Compound & Space group & System & Theory & Remark & Result \\
\hline
BaOsBiO6 & P312 & - & AM05 & - & electronic density of states near the Fermi level (within about 0.4 eV) 0.418 states/eV per atom; spin polarization ratio near the Fermi energy 33.80 %; largest single-site spin moment (m$_{max}$) 0.695 μB \\
Cd$_{3}$BeTeSe$_{3}$ & R3m, rhombohedral & - & GGA-PBEsol & doubtful & static dielectric constant ε$_{0}$ 11.1 \\
RhPtNiAl3 & P4mm & neutral N interstitial, 24-atom cell, from the pure elements & HSE06 hybrid DFT & doubtful: it includes the strain energy of another functional's geometry & energy of formation 1.20 eV \\
AlAgSiTe$_{3}$Se & P1, triclinic & - & HSE06 hybrid DFT & - & B$_{0}$ 29 GPa \\
Pd$_{3}$Ca$_{2}$Sb (10-10) & P6$_{3}$/mmc, hexagonal & 4.8 Å film & GGA-PBEsol & - & electronic density of states near the Fermi level (within about 0.2 eV) 0.633 states/eV per atom \\
Ga$_{8}$PtY$_{2}$ & P4/mmm, tetragonal & neutral V$_{Pt}$ center, 44-atom cell & r2SCAN meta-GGA & - & average outward movement of the atoms coordinating the defect site -0.164 Å; largest displacement of a host atom 0.164 Å \\
Sc6GeS5 & C2/m & (010) surface, 11.0 Å film & HSE12s & - & electronic density of states near the Fermi level (within about 0.2 eV) 0.395 states/eV per atom \\
BaLa2Pt & R-3m & (11-20) surface, 4.2 Å film & optB88-vdW & doubtful: it includes the strain energy of another functional's geometry & surface energy σ 0.96 J m⁻² \\
Cu$_{4}$Ca$_{2}$Si$_{3}$P & P4mm, tetragonal & neutral V$_{Si}$ center (site 1 of 3), 30-atom cell & GGA-PBEsol & - & electronic density of states near the Fermi level (within about 0.4 eV) 0.289 states/eV per atom \\
Pt$_{3}$V$_{12}$As & Pmmm, orthorhombic & - & vdW-DF3-opt1 & doubtful: the average over energy may be far from the value at the Fermi level itself, and can even change the other way & electronic density of states near the Fermi level (within about 0.4 eV) 1.150 states/eV per atom \\
L12 NbRu3 & Pm-3m & Pb substituting for Nb, 1 in 8 & HSE06 hybrid DFT & doubtful & energy of substitution 3.13 eV \\
VRb$_{2}$Cl$_{4}$Br$_{2}$ & I4/mmm, tetragonal & Sr$_{Rb}$ center, 1 in 8 & HSE03 & - & total magnetization of the cell 5 μB; largest single-site spin moment (m$_{max}$) 1.787 μB \\
Pt$_{3}$Cr & P6$_{3}$/mmc, hexagonal & - & MACE-MPA-0 (machine-learned potential) & - & lowest optical phonon frequency at Γ (imaginary shown as negative) 49.66 1/cm \\
Li2MgGeTe4 & I-4 & Sb substituting for Te, 1 in 16 & r2SCAN meta-GGA & - & total magnetization of the cell 1 μB; largest single-site spin moment (m$_{max}$) 0.334 μB \\
ZnCd$_{2}$Te$_{3}$ & Cc, monoclinic & As$_{Te}$ center (site 2 of 3), 1 in 18 & r²SCAN+SOC & doubtful: it includes the strain energy of another functional's geometry & energy of substitution 1.36 eV \\
Ag5ZnIn & P4/mmm & Sn substituting for In, 1 in 4 & r²SCAN+rVV10 & - & electronic density of states near the Fermi level (within about 0.4 eV) 0.326 states/eV per atom \\
Sc8Cd3Ag & C2/m & - & MACE-MPA-0 (machine-learned potential) & - & transverse wave speed c$_{T}$ in a polycrystalline solid 2.380 km/s; Θ$_{D}$ (elastic) 276.8 K \\
Sn$_{2}$VTaSe$_{8}$ & P-1, triclinic & - & HSE06+D3(BJ) & - & spin polarization ratio near the Fermi energy -7.99 %; largest single-site spin moment (m$_{max}$) 1.881 μB \\
Al$_{2}$CrV$_{3}$C$_{2}$ (11-20) & P3m1, trigonal & 4.3 Å film & GGA-PBEsol & - & work function Φ 4.17 eV \\
BaAuZnIn & R3m & (11-20) surface, 9.1 Å film & r2SCAN meta-GGA & - & electronic density of states near the Fermi level (within about 0.2 eV) 0.506 states/eV per atom \\
Ta$_{4}$WCrZr$_{2}$C$_{8}$ & P-1, triclinic & - & MACE-MPA-0 (machine-learned potential) & - & transverse wave speed c$_{T}$ in a polycrystalline solid 4.060 km/s; Θ$_{D}$ (elastic) 599.4 K \\
ThRhSb & F-43m & Te substituting for Sb, 1 in 8 & PET-OMat-S (machine-learned potential) & - & energy of substitution -0.07 eV \\
Rh2Ni2AsP & P4mm & Sb substituting for As, 1 in 4 & HSE06 hybrid DFT & doubtful: it includes the strain energy of another functional's geometry & energy of substitution 0.70 eV \\
tetragonal Cu6NbWTe8 & P-4m2 & neutral Nb(Te) (next to 3 Cu and 1 Nb), pure-element reservoirs, 32-atom supercell & GGA-PBEsol & - & energy of formation 4.27 eV \\